Relaxed structures from a DFT study of interstitial O at the As core of the Lomer edge dislocation in GaAs (F-43m)

They can include metastable forms and reference structures, such as a clean host or a free molecule. Learned potentials proposed many of the starting structures, and made any amorphous part.

The defect in the dipole's cell (As280Ga280O, charge -2), relaxed in r2SCAN:
561
Lattice="19.9079 -20.1493 -2.0116 19.9108 20.1493 1.9971 0 0 16.0337" pbc="T T T"
Ga 19.97 -17.991 -0.001
As 22.064 -16.557 -0.009
As 18.122 -16.467 -0.018
Ga 24.437 -12.286 -0.014
Ga 20.453 -12.24 -0.01
Ga 16.548 -12.149 -0.004
Ga 12.634 -11.987 -0.004
As 26.51 -10.894 -0.019
As 18.533 -10.756 -0.007
As 22.463 -10.806 -0.011
As 10.618 -10.679 -0.003
As 14.64 -10.683 -0.005
Ga 8.632 -6.678 -0.002
Ga 12.598 -6.678 -0.004
Ga 16.499 -6.567 -0.005
Ga 20.372 -6.476 -0.008
Ga 24.388 -6.468 -0.01
Ga 28.519 -6.351 -0.014
Ga 32.52 -6.332 -0.002
As 10.615 -5.365 -0.003
As 6.727 -5.226 -0.002
As 14.504 -5.227 -0.004
As 18.355 -5.039 -0.006
As 22.319 -5.029 -0.007
As 26.36 -4.984 -0.008
As 34.691 -4.983 -0.009
Ga 9.398 -1.24 -0.004
Ga 11.833 -1.24 -0.003
Ga 5.553 -0.822 0
Ga 15.676 -0.822 -0.006
Ga 1.539 -0.737 0.002
Ga 19.688 -0.741 -0.007
Ga 23.724 -0.701 -0.007
Ga 37.316 -0.694 -0.006
Ga 27.788 -0.628 -0.014
Ga 33.292 -0.605 -0.036
As 30.501 -4.788 0.119
As 32.864 -2.086 1.861
As 19.579 -19.391 1.997
Ga 18.322 -15.074 1.997
Ga 22.272 -15.135 1.996
As 20.351 -13.653 1.997
As 24.357 -13.734 1.995
As 16.477 -13.527 1.999
Ga 18.533 -9.363 1.998
Ga 22.462 -9.362 1.995
Ga 26.5 -9.408 1.982
Ga 10.616 -9.337 2.001
Ga 14.628 -9.338 1.999
As 8.607 -8.02 2.002
As 12.625 -8.02 2
As 16.578 -7.936 1.999
As 20.471 -7.902 1.996
As 24.467 -7.931 1.994
As 28.494 -7.906 1.968
Ga 10.615 -4.032 2.001
Ga 6.844 -3.864 2.002
Ga 14.385 -3.866 2
Ga 18.154 -3.626 1.998
Ga 22.116 -3.596 1.997
Ga 26.191 -3.523 1.991
Ga 34.864 -3.515 1.99
As 8.792 -2.514 2.001
As 12.439 -2.516 2.001
As 5.123 -2.214 2.004
As 16.106 -2.214 1.999
As 20.037 -2.147 1.998
As 24.033 -2.119 1.999
As 37.005 -2.094 2.011
As 28.135 -2.009 1.987
Ga 8.191 1.911 2.002
Ga 13.047 1.912 1.999
Ga 4.068 2.103 2.004
Ga 17.176 2.1 1.997
Ga 21.188 2.149 1.997
Ga 25.121 2.209 2.002
Ga 32.291 2.632 1.998
Ga 28.798 2.68 1.997
As 10.62 3.108 2
As 6.253 3.47 2.001
As 14.99 3.468 1.999
As 19.093 3.586 1.997
As 23.063 3.643 1.996
As 26.772 3.931 1.99
As 34.306 3.913 1.992
As 30.559 4.249 1.999
Ga 8.607 7.719 1.998
Ga 12.633 7.72 1.997
Ga 16.709 7.865 1.995
Ga 20.699 7.902 1.997
Ga 24.597 8.004 1.996
Ga 28.516 8.159 1.996
As 10.619 9.24 1.996
As 14.633 9.259 1.994
As 18.687 9.337 1.999
As 22.611 9.394 1.996
As 26.508 9.463 1.996
Ga 24.642 13.584 1.996
Ga 16.753 13.682 1.996
Ga 20.765 13.679 1.999
As 18.818 15.128 2.004
As 22.785 15.111 1.998
Ga 36.01 2.23 2.07
Ga 30.496 -3.162 2.36
Ga 19.97 -17.991 3.995
As 22.064 -16.556 4.001
As 18.122 -16.467 4.012
Ga 24.44 -12.282 4
Ga 20.453 -12.239 4.003
Ga 16.548 -12.149 4.001
Ga 12.634 -11.987 4.003
As 26.512 -10.887 3.999
As 18.534 -10.756 4.003
As 22.463 -10.806 4.001
As 10.618 -10.679 4.005
As 14.64 -10.683 4.003
Ga 8.631 -6.678 4.006
Ga 12.597 -6.678 4.004
Ga 16.498 -6.567 4.003
Ga 20.369 -6.477 4.001
Ga 24.387 -6.467 3.999
Ga 28.446 -6.467 3.999
Ga 32.566 -6.44 3.997
As 10.614 -5.365 4.005
As 6.726 -5.226 4.006
As 14.503 -5.227 4.004
As 30.483 -5.056 3.998
As 18.352 -5.039 4.002
As 22.315 -5.03 4.001
As 26.358 -4.987 3.998
As 34.671 -4.977 3.995
O 30.655 -2.032 3.996
Ga 9.4 -1.24 4.005
Ga 11.833 -1.241 4.005
Ga 32.309 -1.09 3.995
Ga 5.561 -0.82 4.007
Ga 15.673 -0.821 4.003
Ga 1.552 -0.729 4.008
Ga 19.683 -0.739 4.001
Ga 23.72 -0.691 4
Ga 27.813 -0.621 3.999
Ga 37.279 -0.605 3.994
As 7.758 0.531 4.006
As 13.478 0.53 4.003
As 3.694 0.701 4.008
As 17.547 0.697 4.002
As 21.574 0.749 4.001
As 25.605 0.829 4
As 35.405 0.888 3.994
As 31.758 1.283 3.997
As 29.268 1.356 3.998
Ga 10.621 4.637 4.005
Ga 6.413 4.914 4.006
Ga 14.829 4.912 4.003
Ga 18.881 5.01 4.002
Ga 22.847 5.056 4.001
Ga 26.683 5.297 3.999
Ga 34.371 5.285 3.996
Ga 30.538 5.557 3.998
As 8.588 6.215 4.005
As 12.653 6.214 4.004
As 16.794 6.413 4.003
As 20.811 6.479 4.002
As 24.668 6.627 4
As 28.527 6.822 3.999
As 32.541 6.83 3.997
Ga 10.615 10.745 4.003
Ga 14.637 10.751 3.995
Ga 18.68 10.787 4.003
Ga 22.608 10.79 4
Ga 26.516 10.81 3.999
As 16.673 12.22 4.003
As 24.565 12.213 4
As 12.635 12.254 3.984
As 20.668 12.25 4.002
Ga 22.981 16.527 4.002
Ga 19.008 16.571 4.008
As 21.101 18.007 4.004
Ga 30.5 -3.159 5.631
Ga 36.01 2.23 5.919
As 19.558 -19.396 5.999
Ga 18.316 -15.076 6.014
Ga 22.268 -15.137 6.006
As 20.347 -13.656 6.012
As 24.354 -13.735 6.006
As 16.478 -13.522 6.008
Ga 18.532 -9.363 6.007
Ga 22.462 -9.362 6.006
Ga 26.5 -9.408 6.016
Ga 10.616 -9.337 6.009
Ga 14.627 -9.338 6.007
As 8.607 -8.02 6.01
As 12.624 -8.02 6.008
As 16.578 -7.936 6.008
As 20.471 -7.901 6.006
As 24.467 -7.931 6.005
As 28.493 -7.907 6.03
Ga 10.615 -4.032 6.009
Ga 6.844 -3.864 6.01
Ga 14.385 -3.865 6.009
Ga 18.155 -3.625 6.006
Ga 22.117 -3.596 6.003
Ga 26.194 -3.523 6.005
Ga 34.865 -3.518 6.001
As 8.792 -2.514 6.009
As 12.439 -2.516 6.01
As 5.123 -2.214 6.011
As 16.106 -2.214 6.007
As 20.037 -2.147 6.005
As 24.035 -2.118 6.001
As 37.004 -2.094 5.979
As 28.138 -2.01 6.01
Ga 8.191 1.912 6.011
Ga 13.047 1.912 6.008
Ga 4.068 2.104 6.013
Ga 17.175 2.101 6.006
Ga 21.188 2.149 6.005
Ga 25.121 2.209 5.998
Ga 32.291 2.631 5.995
Ga 28.797 2.681 5.999
As 10.62 3.108 6.01
As 6.253 3.471 6.011
As 14.99 3.468 6.008
As 19.093 3.586 6.007
As 23.062 3.643 6.007
As 26.772 3.931 6.007
As 34.306 3.913 6.001
As 30.559 4.248 5.996
Ga 8.604 7.72 6.01
Ga 12.634 7.721 6.009
Ga 16.705 7.868 6.007
Ga 20.698 7.902 6.006
Ga 24.597 8.004 6.004
Ga 28.516 8.159 6.001
As 10.618 9.239 6.009
As 14.63 9.266 6.008
As 18.686 9.338 6.007
As 22.61 9.395 6.004
As 26.508 9.463 6.003
Ga 24.641 13.584 6.004
Ga 16.743 13.691 6.007
Ga 20.764 13.678 6.006
As 18.817 15.126 6.006
As 22.785 15.111 6.005
As 32.865 -2.087 6.129
As 30.5 -4.789 7.875
Ga 19.95 -18.002 8.006
As 22.047 -16.563 8.009
As 18.081 -16.501 8.009
Ga 24.436 -12.287 8.014
Ga 20.452 -12.24 8.014
Ga 16.546 -12.146 8.01
Ga 12.633 -11.986 8.012
As 26.509 -10.895 8.017
As 18.533 -10.756 8.012
As 22.461 -10.806 8.012
As 10.617 -10.678 8.013
As 14.638 -10.681 8.013
Ga 8.632 -6.678 8.014
Ga 12.598 -6.678 8.012
Ga 16.499 -6.566 8.012
Ga 20.371 -6.476 8.01
Ga 24.389 -6.467 8.008
Ga 28.519 -6.35 8.01
Ga 32.519 -6.332 7.997
As 10.614 -5.365 8.013
As 6.727 -5.226 8.014
As 14.503 -5.227 8.013
As 18.354 -5.038 8.01
As 22.319 -5.029 8.008
As 26.361 -4.984 8.005
As 34.69 -4.984 8.002
Ga 9.398 -1.24 8.013
Ga 11.833 -1.24 8.014
Ga 5.553 -0.821 8.015
Ga 15.675 -0.821 8.011
Ga 1.538 -0.737 8.013
Ga 19.688 -0.741 8.01
Ga 23.724 -0.7 8.006
Ga 37.315 -0.695 7.996
Ga 27.789 -0.628 8.01
Ga 33.29 -0.606 8.027
As 7.752 0.529 8.014
As 13.479 0.529 8.012
As 3.682 0.698 8.015
As 17.55 0.696 8.01
As 21.58 0.747 8.009
As 25.607 0.829 8.011
As 35.461 0.862 7.973
As 29.28 1.328 8.001
As 31.774 1.325 8.01
Ga 10.62 4.636 8.015
Ga 6.41 4.913 8.017
Ga 14.829 4.912 8.013
Ga 18.881 5.01 8.011
Ga 22.848 5.056 8.01
Ga 26.681 5.301 8.009
Ga 34.375 5.292 7.995
Ga 30.54 5.557 7.995
As 8.586 6.214 8.016
As 12.653 6.214 8.014
As 16.794 6.413 8.012
As 20.811 6.479 8.011
As 24.666 6.629 8.01
As 28.527 6.823 8.003
As 32.542 6.831 8.006
Ga 10.615 10.745 8.016
Ga 14.637 10.751 8.021
Ga 18.68 10.787 8.01
Ga 22.608 10.79 8.009
Ga 26.516 10.81 8.007
As 16.673 12.221 8.011
As 24.565 12.213 8.008
As 12.635 12.255 8.033
As 20.668 12.25 8.01
Ga 22.981 16.527 8.009
Ga 19.007 16.571 8.004
As 21.1 18.007 8.006
As 19.553 -19.4 10.014
Ga 18.299 -15.093 10.014
Ga 22.26 -15.142 10.014
As 20.334 -13.667 10.014
As 24.348 -13.741 10.015
As 16.477 -13.521 10.016
Ga 18.533 -9.362 10.015
Ga 22.465 -9.36 10.013
Ga 26.511 -9.39 10.013
Ga 30.527 -9.393 10.012
Ga 10.616 -9.337 10.018
Ga 14.628 -9.336 10.016
As 8.607 -8.02 10.018
As 12.624 -8.019 10.017
As 16.579 -7.935 10.016
As 20.473 -7.9 10.014
As 24.47 -7.927 10.013
As 28.513 -7.874 10.006
Ga 10.615 -4.032 10.017
Ga 6.843 -3.864 10.018
Ga 14.388 -3.865 10.017
Ga 18.162 -3.625 10.014
Ga 22.135 -3.596 10.011
Ga 26.23 -3.523 10.004
Ga 34.828 -3.523 10.002
Ga 30.53 -3.423 9.953
As 8.791 -2.515 10.017
As 12.44 -2.516 10.018
As 5.12 -2.215 10.019
As 16.11 -2.215 10.015
As 20.049 -2.148 10.014
As 24.06 -2.118 10.012
As 36.991 -2.113 10.005
As 28.226 -2.029 10.008
As 32.837 -2.025 10.009
Ga 8.184 1.91 10.019
Ga 13.047 1.911 10.017
Ga 4.055 2.1 10.02
Ga 17.177 2.1 10.015
Ga 21.19 2.147 10.014
Ga 25.124 2.206 10.016
Ga 35.934 2.204 9.997
Ga 28.799 2.667 10.004
Ga 32.264 2.671 10.007
As 10.618 3.107 10.018
As 6.244 3.468 10.02
As 14.991 3.467 10.017
As 19.095 3.585 10.015
As 23.065 3.641 10.015
As 26.775 3.926 10.011
As 34.286 3.929 10.008
As 30.529 4.27 10.009
Ga 8.606 7.719 10.022
Ga 12.632 7.72 10.02
Ga 16.708 7.865 10.019
Ga 20.698 7.903 10.014
Ga 24.596 8.005 10.014
Ga 28.517 8.159 10.007
As 10.618 9.24 10.022
As 14.633 9.259 10.022
As 18.686 9.338 10.015
As 22.61 9.395 10.013
As 26.508 9.463 10.011
Ga 24.642 13.583 10.012
Ga 16.753 13.682 10.019
Ga 20.765 13.68 10.012
As 18.817 15.128 10.008
As 22.786 15.11 10.013
Ga 19.95 -18.004 12.022
As 22.046 -16.565 12.017
As 18.081 -16.501 12.018
Ga 24.44 -12.281 12.015
Ga 20.452 -12.241 12.014
Ga 16.546 -12.146 12.021
Ga 12.633 -11.986 12.021
As 26.515 -10.884 12.015
As 18.534 -10.756 12.019
As 22.462 -10.807 12.014
As 10.617 -10.678 12.022
As 14.639 -10.681 12.02
Ga 8.632 -6.678 12.023
Ga 12.598 -6.678 12.021
Ga 16.5 -6.566 12.02
Ga 20.374 -6.475 12.018
Ga 24.391 -6.465 12.016
Ga 28.483 -6.383 12.015
Ga 32.573 -6.382 12.014
As 10.615 -5.365 12.022
As 6.727 -5.226 12.023
As 14.504 -5.226 12.021
As 18.357 -5.038 12.019
As 22.323 -5.027 12.017
As 26.365 -4.974 12.015
As 34.69 -4.976 12.013
As 30.529 -4.851 12.015
Ga 9.397 -1.24 12.022
Ga 11.833 -1.24 12.022
Ga 5.55 -0.822 12.024
Ga 15.678 -0.822 12.019
Ga 1.535 -0.741 12.025
Ga 19.694 -0.742 12.018
Ga 23.734 -0.701 12.017
Ga 37.317 -0.698 12.012
Ga 27.828 -0.639 12.015
Ga 33.239 -0.641 12.011
As 7.75 0.528 12.023
As 13.481 0.528 12.02
As 3.677 0.696 12.025
As 17.554 0.695 12.018
As 21.586 0.746 12.017
As 25.624 0.819 12.017
As 35.433 0.828 12.011
As 29.286 1.336 12.015
As 31.776 1.333 12.013
Ga 10.618 4.634 12.023
Ga 6.407 4.91 12.024
Ga 14.829 4.911 12.021
Ga 18.882 5.009 12.02
Ga 22.847 5.056 12.018
Ga 26.685 5.297 12.016
Ga 34.374 5.297 12.013
Ga 30.529 5.567 12.014
As 8.585 6.212 12.024
As 12.652 6.212 12.023
As 16.794 6.411 12.022
As 20.811 6.479 12.018
As 24.669 6.626 12.017
As 28.52 6.831 12.016
As 32.537 6.831 12.014
Ga 14.631 10.766 12.018
Ga 18.683 10.784 12.02
Ga 22.608 10.791 12.017
Ga 26.517 10.809 12.016
As 16.677 12.218 12.021
As 24.566 12.212 12.016
As 12.626 12.286 12.009
As 20.668 12.252 12.017
Ga 22.978 16.525 12.017
Ga 19.005 16.557 12.016
As 21.092 18.004 12.016
As 19.558 -19.396 14.029
Ga 18.315 -15.076 14.014
Ga 22.267 -15.139 14.019
As 20.347 -13.657 14.016
As 24.353 -13.738 14.016
As 16.478 -13.522 14.023
Ga 18.534 -9.363 14.023
Ga 22.464 -9.363 14.019
Ga 26.511 -9.391 14.018
Ga 30.527 -9.393 14.017
Ga 10.616 -9.337 14.027
Ga 14.628 -9.338 14.025
As 8.607 -8.02 14.027
As 12.625 -8.02 14.025
As 16.579 -7.936 14.024
As 20.473 -7.901 14.021
As 24.469 -7.928 14.018
As 28.512 -7.874 14.024
Ga 10.615 -4.032 14.026
Ga 6.843 -3.864 14.027
Ga 14.388 -3.865 14.025
Ga 18.162 -3.625 14.023
Ga 22.135 -3.596 14.023
Ga 26.23 -3.523 14.026
Ga 34.828 -3.523 14.024
As 8.791 -2.515 14.026
As 12.44 -2.516 14.026
As 5.12 -2.215 14.029
As 16.11 -2.214 14.024
As 20.049 -2.148 14.023
As 24.06 -2.118 14.022
As 36.991 -2.113 14.019
As 28.226 -2.029 14.023
As 32.837 -2.024 14.016
Ga 8.184 1.909 14.027
Ga 13.048 1.91 14.024
Ga 4.055 2.099 14.03
Ga 17.178 2.099 14.022
Ga 21.191 2.146 14.022
Ga 25.124 2.206 14.019
Ga 35.934 2.205 14.024
Ga 28.799 2.666 14.026
Ga 32.264 2.672 14.019
As 10.618 3.105 14.026
As 6.244 3.466 14.027
As 14.991 3.466 14.024
As 19.096 3.584 14.023
As 23.065 3.641 14.021
As 26.775 3.925 14.02
As 34.286 3.929 14.018
As 30.529 4.27 14.02
Ga 8.607 7.722 14.026
Ga 12.633 7.723 14.025
Ga 16.704 7.871 14.024
Ga 20.7 7.901 14.022
Ga 24.596 8.006 14.02
Ga 28.517 8.16 14.024
As 10.62 9.245 14.026
As 14.627 9.272 14.025
As 18.688 9.336 14.023
As 22.61 9.396 14.02
As 26.508 9.463 14.022
Ga 24.642 13.583 14.02
Ga 16.756 13.683 14.024
Ga 20.767 13.676 14.023
As 18.82 15.125 14.023
As 22.785 15.111 14.022
Ga 30.532 -3.421 14.075
As 7.752 0.529 16.032
As 13.48 0.529 16.029
As 3.682 0.698 16.035
As 17.55 0.696 16.027
As 21.58 0.747 16.027
As 25.607 0.828 16.023
As 35.462 0.863 16.049
As 29.282 1.327 16.029
As 31.776 1.326 16.017
Ga 10.62 4.635 16.028
Ga 6.41 4.912 16.03
Ga 14.829 4.911 16.027
Ga 18.882 5.009 16.025
Ga 22.848 5.055 16.025
Ga 26.681 5.301 16.022
Ga 34.375 5.292 16.031
Ga 30.539 5.557 16.033
As 8.587 6.213 16.028
As 12.653 6.213 16.027
As 16.794 6.411 16.025
As 20.811 6.478 16.026
As 24.666 6.629 16.023
As 28.527 6.823 16.028
As 32.541 6.831 16.022
Ga 14.631 10.766 16.031
Ga 18.683 10.783 16.027
Ga 22.608 10.79 16.026
Ga 26.516 10.81 16.026
As 16.678 12.218 16.027
As 24.565 12.213 16.025
As 12.626 12.286 16.042
As 20.669 12.251 16.028
Ga 22.978 16.525 16.027
Ga 19.005 16.557 16.03
As 21.092 18.004 16.028
